DFT results

Compound	Case	Functional	Remark	Position of the vertical 0 → +1 level above the top of the valence band of Al0.25Ga0.75N [eV]	Reorganization energy in the final charge state, q = 0 → +1 [eV]	ΔQ = (Σ m_i ΔR_i²)^½ between charge states +1 and 0 [amu^½ Å]
N vacancy near the interface of Si3N4 deposited on the polar faces of Al0.25Ga0.75N	Al0.25Ga0.75N(000-1)/a-Si3N4, N face, interface 2, 5.3 Å into a-Si3N4, site coordinated by 3 Si	HSE06	one site in one model; one charge is only metastable; includes a wider rearrangement of the stack; a lower state of another sort isn't counted; this method missed its lab check; includes rebonding	1.25	3.31	18.7